Relaxed structures from a DFT study of Fe on Ga's site near the interface of amorphous Al2O3 on amorphous InGa3Zn2O8

They can include metastable forms and reference structures, such as a clean host or a free molecule. Learned potentials proposed many of the starting structures, and made any amorphous part.

A periodic cell (Al52FeGa29In10O158Zn20, charge +3, net moment 4 μB), relaxed in r2SCAN:
270
Lattice="11 0 0 0 11 0 0 0 25.3497" pbc="T T T"
Ga 8.461 3.837 0.2
O 7.962 9.368 0.233
O 0.35 9.916 0.335
In 2.595 3.906 0.453
Zn 3.663 0.659 0.729
Zn 7.758 0.39 0.776
O 5.843 7.112 0.795
Ga 9.673 9.072 0.908
Ga 5.638 5.196 1
O 9.028 5.405 1.087
Ga 3.429 7.304 1.093
O 5.848 3.16 1.238
O 3.771 5.461 1.191
In 0.029 6.173 1.17
O 1.556 7.734 1.247
O 9.095 2.705 1.531
O 3.03 2.276 1.686
Zn 0.031 2.885 1.686
O 0.468 0.997 1.824
O 3.335 10.092 1.773
Zn 1.484 9.732 1.982
O 6.349 0.332 2.109
O 9.083 10.54 2.136
O 0.855 4.508 2.28
O 9.906 7.753 2.272
Ga 6.019 2.034 2.647
Zn 8.36 6.33 2.697
O 4.009 7.798 2.81
O 6.022 5.418 2.878
Ga 10.358 0.368 3.192
Zn 8.764 3.437 3.237
O 7.332 7.906 3.212
In 7.341 9.948 3.349
Ga 2.753 1.934 3.45
Ga 5.679 7.201 3.355
Ga 3.865 9.86 3.502
O 0.405 9.809 3.669
O 4.602 2.441 3.877
Zn 4.716 4.463 3.87
O 1.023 6.768 3.935
Ga 10.716 8.055 3.913
O 7.26 2.383 3.968
Ga 1.264 4.862 4.049
O 2.777 0.287 4.181
O 8.802 5.078 4.15
O 9.917 1.802 4.296
O 5.495 9.89 4.344
Zn 2.876 7.153 4.406
O 1.692 2.966 4.496
O 3.117 5.196 4.704
O 8.58 10.605 4.93
O 3.142 8.904 5.109
O 5.217 7.229 5.211
Ga 8.18 1.403 5.287
Zn 1.661 10.138 5.272
O 9.845 7.9 5.483
Ga 5.352 2.314 5.611
Zn 10.635 2.916 5.743
O 5.795 4.149 5.668
O 0.45 4.709 5.771
In 7.755 4.811 5.924
Ga 4.965 8.992 5.919
O 6.535 1.082 6.221
Zn 4.741 5.792 6.35
O 8.668 2.813 6.508
In 2.353 3.807 6.462
Zn 10.579 6.311 6.455
In 8.775 9.289 6.551
O 3.856 2.312 6.706
O 0.586 10.076 6.825
O 6.743 8.939 7.005
O 8.896 5.818 7.235
O 4.542 10.282 7.213
O 0.858 2.453 7.294
O 1.029 7.139 7.452
Zn 1.321 0.596 7.633
O 3.492 5.074 7.697
Ga 6.34 10.74 7.702
O 6.032 5.932 7.785
O 8.306 0.104 7.955
Ga 0.482 8.711 8.099
Ga 4.178 1.737 8.414
Zn 2.571 6.621 8.434
In 7.831 2.281 8.463
O 9.617 8.875 8.479
O 3.936 7.998 8.586
O 2.89 0.466 8.829
O 5.923 1.294 8.789
In 6.042 7.752 8.796
Ga 5.206 4.7 8.938
Ga 0.148 2.652 9.026
Zn 8.685 5.191 8.994
Ga 3.924 9.784 9.071
O 10.948 0.787 9.227
O 6.978 4.043 9.34
O 9.514 3.337 9.398
O 4.203 3.202 9.544
O 5.832 9.825 9.523
Ga 9.359 10.785 9.525
O 1.421 3.732 9.8
O 1.005 9.163 9.784
O 10.044 6.286 10.006
O 7.537 7.119 10.071
Ga 9.19 7.882 10.069
Zn 1.534 0.049 10.398
O 8.187 1.085 10.395
O 2.058 6.513 10.396
O 5.109 5.873 10.474
Zn 6.322 0.384 10.641
Ga 2.89 3.143 10.824
O 3.209 9.722 10.896
In 0.391 5.16 10.993
Zn 6.958 5.487 11.031
O 9.287 9.506 10.968
Ga 1.951 8.325 11.186
O 2.542 1.503 11.438
Ga 3.568 6.048 11.431
In 8.947 2.617 11.565
O 0.124 0.345 11.928
O 10.774 3.354 12.003
O 3.271 4.374 12.141
O 8.149 4.531 12.098
O 5.427 0.886 12.225
O 3.027 7.404 12.546
Ga 10.344 9.804 12.48
Zn 4.021 10.546 12.5
O 0.572 8.366 12.575
Ga 1.467 1.165 12.886
O 0.534 5.514 13.054
O 5.065 8.829 13.053
O 7.862 8.428 13.231
O 8.275 1.721 13.469
O 2.397 10.78 13.633
Ga 6.336 1.595 13.666
O 6.223 3.52 13.671
Al 0.047 3.922 13.697
Zn 4.448 4.298 13.7
Al 7.812 4.354 13.821
Al 0.773 7.047 13.812
Fe 6.518 9.035 13.857
O 1.112 2.499 14.022
Al 3.7 7.567 14.188
O 9.857 10.293 14.228
O 4.721 6.13 14.391
O 6.564 10.687 14.426
O 9.44 3.953 14.512
O 7.564 5.808 14.822
Ga 9.301 1.003 14.853
O 2.154 6.695 14.899
O 10.383 7.385 14.852
O 3.514 9.054 15.155
O 5.548 1.714 15.431
O 3.374 3.817 15.377
O 6.213 7.997 15.355
Al 2.318 10.392 15.367
Al 10.163 9.071 15.491
O 0.694 4.25 15.648
Al 5.926 6.221 15.693
Al 8.908 6.691 15.651
Al 1.315 2.441 15.812
Al 2.248 5.157 15.776
O 2.368 1.051 16.021
O 0.741 9.678 16.023
O 10.503 1.955 16.054
Al 6.384 0.361 16.227
O 8.196 0.479 16.236
O 8.691 8.419 16.24
Al 4.774 3.105 16.262
Al 9.913 3.779 16.329
O 5.841 4.521 16.522
O 9.262 5.421 16.849
Al 4.24 9.065 16.782
O 8.254 3.155 16.935
Al 7.037 8.496 16.917
O 5.795 9.865 16.922
O 4.268 7.367 17.126
O 7.015 6.603 17.244
Al 7.475 4.729 17.279
O 2.959 10.129 17.374
O 2.334 5.346 17.53
Al 8.216 1.565 17.64
O 4.256 2.287 17.712
O 1.6 2.643 17.723
Al 1.172 9.606 17.787
Al 2.787 1.094 17.851
O 6.57 1.111 18.008
Al 2.95 6.895 18.148
O 10.517 3.681 18.235
O 1.485 7.885 18.172
O 10.44 9.213 18.448
O 1.105 0.267 18.544
Al 0.093 1.891 18.533
Al 1.306 4.324 18.577
O 9.515 1.02 18.68
O 7.226 8.633 18.674
Al 7.469 6.873 19.031
Al 5.237 1.694 19.108
O 7.68 4.861 19.065
Al 10.896 7.54 19.09
Al 9.581 5.035 19.173
O 9.222 6.844 19.247
O 0.366 5.74 19.424
Al 9.616 10.395 19.474
O 3.558 0.93 19.558
O 4.797 9.276 19.647
O 3.602 6.727 19.757
Al 6.521 9.803 19.83
O 2.222 4.109 20.125
O 6.129 6.473 20.146
O 0.691 1.947 20.221
O 6.074 2.949 20.167
O 8.155 10.311 20.398
Al 1.206 0.202 20.465
O 5.848 0.462 20.476
Al 6.246 4.726 20.564
Al 4.959 7.766 20.62
O 2.338 9.816 20.64
Al 3.995 10.548 20.623
O 9.799 4.38 20.797
O 0.384 7.981 20.765
Al 3.068 5.498 20.858
O 10.663 10.408 20.864
Al 1.611 2.904 21.314
Al 0.171 5.511 21.449
O 6.456 8.752 21.404
Al 6.648 1.783 21.463
O 4.514 4.675 21.474
O 1.775 6.38 21.722
Al 1.959 8.3 21.65
O 8.332 2.204 21.988
O 3.768 8.081 21.959
Al 7.856 9.595 22.006
O 7.288 4.825 22.061
Al 8.839 3.956 22.171
O 1.234 0.545 22.269
O 2.992 2.39 22.291
O 0.764 3.982 22.388
O 4.143 10.879 22.468
O 10.047 6.109 22.636
Al 4.339 3.43 22.724
Al 10.862 10.275 22.66
O 9.347 9.083 22.759
O 7.228 0.031 22.938
O 5.788 2.44 22.864
Al 2.73 0.787 23.092
O 1.097 8.984 23.129
Al 8.551 1.256 23.491
Al 6.772 5.735 23.503
O 5.203 6.359 23.5
Al 9.486 7.458 23.504
Al 4.378 7.844 23.58
Al 5.529 10.748 23.606
O 10.115 0.49 23.904
O 9.428 3.759 23.883
Al 0.199 3.959 24.038
O 7.791 7.116 23.982
O 5.58 9.068 24.148
O 4.204 3.521 24.471
O 2.239 0.508 24.724
O 3.048 7.982 24.711
Al 5.824 2.579 24.805
O 6.797 4.526 24.846
Al 1.233 8.437 24.848
O 5.186 0.866 24.904
O 7.649 1.907 24.865
O 1.075 5.165 24.959
O 10.472 7.705 24.96
O 0.648 2.595 25.083
Al 6.796 8.145 25.094
Al 0.548 0.764 25.285

A periodic cell (Al52FeGa29In10O158Zn20, charge +2, net moment 3 μB), relaxed in r2SCAN:
270
Lattice="11 0 0 0 11 0 0 0 25.3497" pbc="T T T"
O 7.863 9.388 0.206
Ga 8.332 3.929 0.3
O 0.286 9.923 0.284
In 2.515 3.913 0.451
Zn 7.551 0.332 0.67
Zn 3.603 0.68 0.704
O 5.569 7.229 0.666
Ga 9.586 9.105 0.931
Ga 5.528 5.255 0.959
Ga 3.447 7.37 1.022
O 8.968 5.488 1.136
O 5.804 3.206 1.208
O 3.678 5.489 1.157
O 1.526 7.748 1.202
In 0.007 6.208 1.265
O 8.991 2.833 1.636
O 3.004 2.293 1.682
Zn 10.935 2.881 1.723
O 3.306 10.08 1.717
O 0.374 1.001 1.784
Zn 1.445 9.723 1.914
O 8.988 10.567 2.12
O 6.277 0.359 2.163
O 0.821 4.472 2.313
O 9.869 7.805 2.325
Ga 6.038 2.098 2.619
O 6.009 5.534 2.786
Zn 8.306 6.402 2.764
O 3.946 7.817 2.801
O 7.262 8.006 3.069
Ga 10.281 0.383 3.168
Zn 8.709 3.65 3.326
Ga 5.636 7.301 3.375
Ga 3.866 9.851 3.446
In 7.293 10.023 3.448
Ga 2.83 2.011 3.463
O 0.379 9.841 3.605
O 4.65 2.549 3.864
Zn 4.785 4.586 3.901
O 0.948 6.719 3.857
O 7.269 2.444 3.957
Ga 10.713 8.08 3.958
O 2.879 0.335 4.118
Ga 1.28 4.814 4.075
O 9.999 1.879 4.276
O 8.723 5.247 4.305
Zn 2.788 7.138 4.326
O 5.434 9.751 4.392
O 1.757 2.949 4.579
O 3.117 5.219 4.685
O 8.67 10.685 4.913
O 2.965 8.904 5.051
Zn 1.619 10.339 5.121
Ga 8.31 1.52 5.226
O 5.197 7.213 5.196
Ga 5.497 2.451 5.558
O 5.904 4.265 5.619
O 10.058 8.014 5.643
O 0.53 4.709 5.819
Zn 10.71 2.919 5.855
Ga 4.637 8.844 5.979
O 6.656 1.146 6.131
In 7.812 4.995 6.211
Zn 4.808 5.843 6.432
O 8.76 2.877 6.503
In 2.452 3.873 6.527
Zn 10.748 6.329 6.58
O 4.049 2.433 6.732
In 9.113 9.567 6.679
O 0.592 10.313 6.699
O 4.546 10.424 7.008
O 7.091 9.147 7.21
O 0.965 2.469 7.427
Ga 6.325 10.803 7.396
O 9.186 5.768 7.485
O 1.316 7.061 7.485
Zn 1.558 0.62 7.706
O 6.325 5.98 7.669
O 3.64 5.089 7.777
O 4.232 8.016 7.805
Ga 0.859 8.766 7.767
O 8.833 0.256 8.048
Ga 4.442 1.901 8.439
In 8.036 2.214 8.477
O 10.117 8.897 8.487
O 6.121 1.155 8.712
Zn 2.868 6.716 8.656
Ga 3.873 9.752 8.686
In 6.207 7.804 8.771
O 3.14 0.715 8.878
O 2.05 9.453 8.945
Ga 5.487 4.803 8.971
O 7.163 3.986 9.133
Ga 0.377 2.716 9.195
Zn 8.843 5.104 9.236
O 9.668 3.214 9.534
O 5.503 9.677 9.64
O 0.25 0.861 9.696
O 4.517 3.268 9.668
Ga 9.597 10.912 9.739
O 1.618 3.931 9.822
Ga 9.545 7.896 9.918
O 5.008 6.267 10.035
O 7.817 7.314 9.995
Zn 1.893 0.004 10.331
O 10.165 6.234 10.325
O 8.221 0.986 10.547
Zn 6.314 0.22 10.557
O 2.312 6.857 10.705
Ga 3.084 3.305 10.804
O 9.819 9.475 10.978
In 0.792 5.362 11.199
O 3.008 9.81 11.321
O 2.458 1.717 11.505
Zn 7.744 6.251 11.636
In 9.15 2.583 11.651
Ga 4.231 6.364 11.692
Ga 2.195 8.327 11.917
O 3.479 4.631 12.046
O 5.361 0.93 12.114
O 10.996 3.501 12.068
O 8.207 4.474 12.13
Zn 3.639 0.195 12.516
O 6.037 6.893 12.469
Ga 1.038 1.548 12.748
O 10.266 1.024 12.799
Ga 9.857 9.178 12.818
O 8.419 7.921 12.883
O 3.479 7.487 13.004
O 0.605 8.32 12.968
O 0.669 5.632 13.29
Ga 6.183 1.897 13.396
O 1.921 0.042 13.476
Fe 6.732 8.149 13.534
O 8.028 2.121 13.61
O 5.984 3.699 13.662
Al 0.149 4.049 13.839
Zn 4.091 4.125 13.763
Al 7.836 4.106 13.817
O 6.67 9.882 13.86
O 1.358 2.763 14.039
Al 0.701 7.059 14.261
O 9.705 10.021 14.432
Ga 9.457 0.949 14.569
O 9.528 4.032 14.593
O 7.493 5.639 14.764
Al 3.716 7.505 14.825
O 4.195 5.707 15.011
O 5.739 7.633 15.044
O 5.535 1.345 15.103
O 3.364 9.314 15.079
Al 1.996 10.48 15.114
O 2.077 6.813 15.285
O 10.318 7.286 15.295
Al 6.507 10.852 15.343
O 3.312 3.421 15.504
Al 5.871 5.766 15.607
Al 8.774 6.493 15.732
Al 1.502 2.492 15.812
Al 2.53 5.122 15.844
O 8.097 0.371 15.912
O 10.557 1.898 15.88
O 0.831 4.285 15.864
Al 9.962 8.999 15.932
O 2.333 0.935 16.045
O 0.691 9.658 16.041
O 8.273 8.218 16.078
Al 4.814 2.686 16.161
Al 9.859 3.569 16.373
O 5.857 4.114 16.458
O 5.75 9.803 16.504
Al 6.606 8.221 16.728
Al 4.076 9.376 16.709
O 9.018 5.185 16.932
O 8.16 2.869 16.962
O 4.092 7.656 16.983
O 6.696 6.391 17.151
Al 7.36 4.402 17.365
Al 8.063 1.211 17.479
O 2.645 5.29 17.589
O 4.398 1.952 17.669
O 2.969 10.196 17.687
O 1.623 2.568 17.759
Al 1.199 9.636 17.774
Al 2.766 1.033 17.922
Al 2.916 6.966 18.107
O 10.265 9.127 18.127
O 10.404 3.482 18.19
O 1.48 7.97 18.238
O 6.624 0.62 18.308
Al 1.264 4.336 18.332
O 6.912 8.553 18.446
O 9.435 0.81 18.517
Al 0.003 1.808 18.539
O 0.98 0.222 18.586
O 0.209 5.752 18.563
Al 9.553 5.086 18.92
Al 7.325 6.845 18.91
Al 10.831 7.454 18.952
O 7.551 4.819 19.077
O 9.069 6.884 19.051
Al 5.229 1.593 19.231
Al 6.455 10.095 19.338
Al 9.526 10.234 19.375
O 3.473 0.964 19.675
O 3.544 6.762 19.735
O 4.853 9.326 19.737
O 1.947 4.24 20.06
O 6.081 6.504 20.148
O 0.546 1.907 20.248
O 6.09 2.895 20.174
O 8.008 9.988 20.253
Al 1.067 0.16 20.48
Al 6.24 4.693 20.545
O 5.783 0.452 20.587
O 9.868 4.754 20.646
Al 4.87 7.763 20.595
O 2.196 9.75 20.6
O 0.24 7.518 20.686
Al 3.874 10.512 20.678
Al 3.005 5.473 20.805
O 10.504 10.352 20.805
Al 1.38 3.031 21.251
O 4.455 4.607 21.362
Al 0.116 5.845 21.531
Al 1.783 8.174 21.546
Al 6.694 1.745 21.56
O 6.399 8.476 21.763
O 1.873 6.253 21.908
O 3.671 8.161 21.889
O 8.375 2.391 21.965
O 7.288 4.9 22.036
Al 7.738 9.671 21.972
Al 8.975 4.248 22.106
O 1.103 0.435 22.273
O 2.767 2.485 22.267
O 0.452 3.974 22.388
O 3.986 10.947 22.481
Al 10.72 10.237 22.634
Al 4.223 3.419 22.674
O 7.08 0.141 22.765
O 9.855 5.996 22.806
O 9.197 9.098 22.781
O 5.706 2.475 22.862
O 0.903 8.857 23.048
Al 2.568 0.857 23.057
O 5.075 6.349 23.396
Al 6.666 5.77 23.453
Al 4.264 7.852 23.494
Al 5.442 10.844 23.516
Al 8.795 1.788 23.594
Al 9.341 7.477 23.572
O 10.079 0.586 23.919
O 9.337 3.628 23.953
O 7.666 7.116 24.044
O 5.527 9.106 23.972
Al 0.116 3.996 24.085
O 4.108 3.504 24.44
O 2.97 8.05 24.649
O 2.171 0.574 24.711
Al 5.754 2.599 24.779
O 6.713 4.613 24.845
Al 1.137 8.419 24.8
O 5.18 0.854 24.922
O 7.58 1.956 24.883
O 0.977 5.21 24.991
O 10.357 7.719 25
O 0.599 2.638 25.114
Al 6.67 8.206 25.054
Al 0.478 0.783 25.273

A periodic cell (Al52FeGa29In10O158Zn20, charge +1, net moment 4 μB), relaxed in r2SCAN:
270
Lattice="11 0 0 0 11 0 0 0 25.3497" pbc="T T T"
Ga 8.357 3.9 0.23
O 7.858 9.376 0.229
O 0.277 9.905 0.283
In 2.509 3.903 0.434
Zn 7.547 0.327 0.709
Zn 3.599 0.677 0.679
O 5.603 7.195 0.736
Ga 9.58 9.09 0.925
Ga 5.536 5.233 0.962
Ga 3.434 7.341 1.004
O 5.785 3.191 1.21
O 3.679 5.468 1.165
O 8.942 5.46 1.158
In 10.975 6.189 1.243
O 1.51 7.725 1.198
O 8.97 2.818 1.617
O 2.985 2.289 1.676
Zn 10.916 2.871 1.689
O 3.291 10.102 1.728
O 0.359 0.99 1.761
Zn 1.44 9.702 1.896
O 8.977 10.552 2.139
O 6.264 0.35 2.185
O 0.778 4.464 2.325
O 9.86 7.795 2.327
Ga 6.03 2.094 2.622
O 6.002 5.503 2.803
Zn 8.297 6.402 2.762
O 3.925 7.818 2.787
Ga 10.286 0.38 3.149
O 7.255 7.991 3.122
Zn 8.676 3.679 3.273
Ga 5.616 7.28 3.333
Ga 3.853 9.86 3.448
Ga 2.813 2.007 3.455
In 7.282 10.009 3.465
O 0.375 9.833 3.598
O 4.637 2.543 3.867
Zn 4.763 4.576 3.903
O 0.944 6.717 3.882
O 7.265 2.453 3.955
Ga 10.707 8.074 3.955
O 2.869 0.342 4.136
Ga 1.258 4.811 4.075
O 10.004 1.849 4.282
O 8.723 5.24 4.306
Zn 2.791 7.133 4.321
O 5.416 9.766 4.405
O 1.744 2.944 4.582
O 3.101 5.207 4.691
O 8.641 10.678 4.938
O 2.947 8.905 5.05
Zn 1.599 10.337 5.115
Ga 8.311 1.524 5.214
O 5.155 7.212 5.17
Ga 5.488 2.453 5.558
O 5.898 4.263 5.629
O 10.061 8.018 5.648
Zn 10.72 2.902 5.84
O 0.523 4.702 5.828
Ga 4.618 8.842 5.971
O 6.654 1.158 6.135
In 7.816 4.983 6.205
Zn 4.812 5.85 6.425
O 8.765 2.872 6.501
In 2.451 3.876 6.523
Zn 10.746 6.33 6.577
O 4.044 2.432 6.738
In 9.117 9.571 6.689
O 0.587 10.312 6.705
O 4.539 10.422 7.01
O 7.094 9.155 7.225
O 0.969 2.466 7.432
Ga 6.316 10.807 7.383
O 9.183 5.767 7.484
O 1.316 7.054 7.494
Zn 1.563 0.617 7.706
O 6.325 5.992 7.665
O 3.649 5.09 7.777
O 4.228 8.018 7.806
Ga 0.859 8.76 7.767
O 8.848 0.259 8.064
Ga 4.444 1.905 8.445
In 8.039 2.213 8.473
O 10.12 8.886 8.489
O 6.122 1.15 8.713
Zn 2.871 6.713 8.666
Ga 3.871 9.753 8.691
In 6.205 7.81 8.773
O 3.143 0.718 8.883
O 2.046 9.463 8.941
Ga 5.48 4.81 8.962
O 7.158 3.988 9.113
Ga 0.38 2.72 9.197
Zn 8.84 5.105 9.235
O 9.668 3.217 9.536
O 0.253 0.87 9.711
O 4.518 3.273 9.673
O 5.495 9.675 9.652
O 1.62 3.936 9.829
Ga 9.6 10.925 9.758
Ga 9.543 7.902 9.926
O 5.003 6.271 10.035
O 7.813 7.324 10.001
Zn 1.897 0.011 10.336
O 10.155 6.236 10.331
Zn 6.316 0.221 10.557
O 8.22 0.995 10.558
O 2.303 6.861 10.707
Ga 3.086 3.312 10.814
O 9.821 9.482 10.986
In 0.786 5.368 11.205
O 3.009 9.811 11.318
O 2.466 1.719 11.508
Zn 7.756 6.262 11.646
In 9.162 2.589 11.662
Ga 4.255 6.37 11.707
Ga 2.2 8.326 11.921
O 5.37 0.929 12.118
O -0.001 3.514 12.078
O 8.205 4.477 12.128
O 3.495 4.638 12.052
Zn 3.652 0.189 12.52
O 6.047 6.896 12.475
O 10.28 1.021 12.802
Ga 1.053 1.54 12.761
Ga 9.866 9.188 12.832
O 8.429 7.929 12.887
O 3.493 7.5 13.006
O 0.61 8.33 12.971
O 0.668 5.649 13.291
Ga 6.194 1.895 13.403
O 1.943 0.038 13.484
O 8.039 2.12 13.609
Fe 6.745 8.149 13.553
O 5.993 3.697 13.665
Zn 4.101 4.134 13.773
Al 7.843 4.115 13.82
Al 0.168 4.061 13.859
O 6.679 9.884 13.867
O 1.385 2.772 14.028
Al 0.705 7.072 14.269
O 9.708 10.027 14.448
Ga 9.466 0.953 14.58
O 9.533 4.035 14.589
O 7.498 5.652 14.759
Al 3.732 7.521 14.837
O 4.208 5.719 15.012
O 5.543 1.346 15.106
O 5.751 7.642 15.052
O 3.402 9.327 15.093
Al 2.03 10.487 15.13
O 2.09 6.83 15.277
O 10.324 7.296 15.305
Al 6.514 10.85 15.355
O 3.326 3.438 15.51
Al 5.882 5.779 15.62
Al 8.778 6.503 15.741
Al 1.517 2.514 15.807
O 0.846 4.305 15.826
O 8.1 0.381 15.92
O 10.571 1.917 15.865
Al 2.541 5.144 15.85
O 2.343 0.96 16.038
Al 9.976 9.009 15.964
O 0.71 9.665 16.028
O 8.28 8.229 16.083
Al 4.825 2.694 16.164
Al 9.853 3.573 16.376
O 5.868 4.123 16.463
O 5.772 9.799 16.519
Al 4.101 9.374 16.742
Al 6.631 8.227 16.766
O 9.028 5.187 16.921
O 8.159 2.871 16.957
O 4.102 7.651 16.986
O 6.72 6.394 17.155
Al 7.374 4.412 17.373
Al 8.051 1.216 17.494
O 2.651 5.309 17.594
O 4.399 1.95 17.66
O 2.957 10.21 17.655
O 1.635 2.591 17.754
Al 1.207 9.641 17.765
Al 2.767 1.04 17.917
Al 2.937 6.982 18.141
O 10.265 9.136 18.084
O 10.41 3.487 18.183
O 1.481 7.972 18.219
O 6.62 0.614 18.328
Al 1.289 4.349 18.359
O 9.459 0.835 18.485
Al 0.017 1.824 18.535
O 6.936 8.545 18.483
O 0.989 0.236 18.571
O 0.212 5.744 18.574
Al 7.336 6.838 18.947
Al 9.558 5.074 18.953
Al 10.843 7.449 18.951
O 7.594 4.803 19.081
O 9.085 6.881 19.066
Al 5.225 1.566 19.217
Al 9.551 10.264 19.345
Al 6.465 10.067 19.416
O 4.799 9.365 19.634
O 3.482 0.956 19.67
O 3.544 6.806 19.767
O 6.058 2.919 20.13
O 1.975 4.259 20.074
O 6.04 6.449 20.094
O 0.569 1.919 20.243
O 8.062 10.108 20.23
Al 1.084 0.17 20.475
Al 6.22 4.708 20.541
O 5.798 0.471 20.624
Al 4.989 7.846 20.631
O 2.193 9.755 20.586
O 9.874 4.716 20.673
O 0.275 7.509 20.67
Al 3.869 10.486 20.676
Al 3.03 5.511 20.828
O 10.541 10.334 20.767
Al 1.395 3.044 21.256
O 4.454 4.61 21.392
Al 6.661 1.822 21.492
Al 0.129 5.842 21.544
Al 1.814 8.166 21.535
O 6.343 8.62 21.575
O 1.886 6.264 21.932
O 3.68 8.206 21.882
Al 7.705 9.59 21.895
O 8.341 2.358 21.972
O 7.271 4.89 22.034
Al 8.958 4.223 22.147
O 1.099 0.422 22.271
O 2.772 2.461 22.261
O 0.493 3.994 22.4
O 4.003 10.939 22.484
Al 10.718 10.193 22.592
Al 4.213 3.406 22.674
O 9.189 9.069 22.721
O 7.192 0.119 22.848
O 5.705 2.471 22.848
O 9.858 6.044 22.769
O 0.907 8.843 23.038
Al 2.571 0.833 23.05
O 5.078 6.396 23.431
Al 8.535 1.381 23.468
Al 6.652 5.774 23.452
Al 4.284 7.915 23.487
Al 5.462 10.812 23.528
Al 9.32 7.484 23.554
O 10.033 0.489 23.878
O 9.319 3.769 23.945
O 7.65 7.122 24.046
Al 0.085 3.977 24.078
O 5.46 9.147 24.138
O 4.102 3.498 24.435
O 2.957 8.023 24.642
O 2.155 0.559 24.704
Al 5.757 2.606 24.773
O 6.69 4.586 24.833
Al 1.129 8.397 24.785
O 5.175 0.872 24.906
O 7.583 1.927 24.873
O 0.968 5.178 25.001
O 10.339 7.71 24.992
O 0.559 2.606 25.09
Al 6.645 8.202 25.074
Al 0.446 0.76 25.236
